Simulation summary

Task: estimate the r²SCAN+D3(BJ) result for CsNaZnO2 (C2/c).
Answer: formation energy -1.54 eV/atom

Task: estimate the r²SCAN+SOC result for YPt2Li (I4/mmm).
Answer: formation energy -0.92 eV/atom

Task: estimate the PET-OMat-S (machine-learned potential) result for Zr3RhAl3Ge2 (P-62m).
Answer: formation energy -0.76 eV/atom

Q: What does r²SCAN+rVV10 give for Zn5Sn3Se8 (R-3m) (remark: doubtful: it includes the strain energy of another functional's geometry)?
A: The formation energy is -0.47 eV/atom.

Q: What does r2SCAN give for CuSbF6 (R-3)?
A: The formation energy is -2.18 eV/atom.

Task: estimate the r2SCAN result for SrO2 (Immm).
Answer: formation energy -2.08 eV/atom
In experiments on SrO2 (I4/mmm), the formation enthalpy is -153.6 kcal/mol (298 K).

Task: estimate the PBEsol result for Ni2Ga2Ge (P-3m1).
Answer: formation energy -0.37 eV/atom

Q: What does r²SCAN+rVV10 give for NiPSe (Pmn21)?
A: The formation energy is -0.35 eV/atom.

Q: What does r2SCAN give for Li2PbGeCl6 (R3)?
A: The formation energy is -1.49 eV/atom.

Q: What does HSE06 give for ZrWSn2Se8 (C2/m)?
A: The formation energy is -0.57 eV/atom.

Task: estimate the r²SCAN-L result for CdPtNiPb (F-43m).
Answer: formation energy 0.03 eV/atom

Task: estimate the GAM result for InGa5ScSb7 (R3m).
Answer: formation energy -0.12 eV/atom

Q: What does AM05 give for HfNb5C3N3 (P3m1) (remark: doubtful: it includes the strain energy of another functional's geometry)?
A: The formation energy is -1.04 eV/atom.

Task: estimate the MACE-MPA-0 (machine-learned potential) result for CoAlSi (F-43m).
Answer: formation energy -0.42 eV/atom

Task: estimate the r²SCAN-L result for Mg3ZnY2Si4 (Fmmm).
Answer: formation energy -0.37 eV/atom

Q: What does r2SCAN give for InGa2NAs2 (Imm2)?
A: The formation energy is -0.20 eV/atom.

Q: What does r2SCAN give for PbZn3O4 (P-4m2)?
A: The formation energy is -1.40 eV/atom.

Task: estimate the LDA result for HfZrNb2Si2 (I4mm).
Answer: formation energy -0.77 eV/atom

Q: What does LDA give for Cs3Au2I (Immm) (remark: doubtful: it includes the strain energy of another functional's geometry)?
A: The formation energy is -0.62 eV/atom.

Task: estimate the r2SCAN result for Cu6Ga2N (Fm-3m).
Answer: formation energy 0.16 eV/atom

Task: estimate the SCAN+rVV10 result for Ga4PAs2Sb (P-42m).
Answer: formation energy -0.28 eV/atom

Task: estimate the r²SCAN+rVV10 result for TaNiCu4 (F-43m).
Answer: formation energy 0.04 eV/atom

Q: What does PET-OMat-S (machine-learned potential) give for K2LiScI3Br3 (Cm)?
A: The formation energy is -1.64 eV/atom.

Q: What does PBEsol give for Ga3AsSb2 (Pmm2)?
A: The formation energy is -0.16 eV/atom.

Task: estimate the r²SCAN+D3(BJ) result for Lu4SiGe3O14 (R-3m).
Answer: formation energy -3.03 eV/atom

Task: estimate the RPA@r²SCAN result for TaOs2In (Fm-3m).
Answer: formation energy -0.12 eV/atom

Q: What does r2SCAN give for Sr3OSe2 (P-3m1)?
A: The formation energy is -2.44 eV/atom.

Q: What does r²SCAN+D4 give for Si2SeS3 (P-3m1)?
A: The formation energy is -0.62 eV/atom.

Q: What does LAK give for Ca2CN2BrI (Cm)?
A: The formation energy is -1.58 eV/atom.

Q: What does MS-B86bl give for Ag4CuAu3Bi4 (I-42m) (remark: doubtful: it includes the strain energy of another functional's geometry)?
A: The formation energy is 0.04 eV/atom.

Task: estimate the HSE06 result for Mg2ZrO4 (C2/m).
Answer: formation energy -3.12 eV/atom

Q: What does LDA give for IrCu3 (I4/mmm) (remark: doubtful: it includes the strain energy of another functional's geometry)?
A: The formation energy is 0.19 eV/atom.